First-principles data

Crystal, System, Method, Remark, Result
baddeleyite (zirconium dioxide), "Hf_{Zr}–N_{O} complex, charge 0, spin 1/2, on the O site with 3 Zr at a mean 2.09 Å, about C1 symmetry, nucleus: O with 3 Zr at 2.05 to 2.15 Å, 2.83 Å from the atom with the most spin", DFT-HSE06, this charge is never the stable one, smallest-magnitude principal value of the ¹⁷O hyperfine tensor -1.29 MHz; ¹⁷O principal hyperfine coupling constant (middle by magnitude) -1.51 MHz; ¹⁷O HFC principal value Aii (greatest in magnitude) -13.5 MHz; core contribution to the ¹⁷O Fermi contact term 3.23 MHz
"hydroxylated tetragonal SrTiO3(001), SrO-ended, with 3.3 OH that bridge two Sr and 3.3 lattice OH per nm²", "band of the Ti-O stretch of OH bonded to two Sr and Ti (mixed with the symmetric Sr-O stretch of OH bonded to two Sr and Ti; skeletal bend at OH bonded to two Sr and Ti; 3 modes per cell), lateral cell size 1.2 nm²", rev-vdW-DF2, "such values missed their lab check in r2SCAN+rVV10; the real surface's full reconstruction is left out; less sure, as it couples to atoms that were held", intensity-weighted mean harmonic frequency 462 cm-1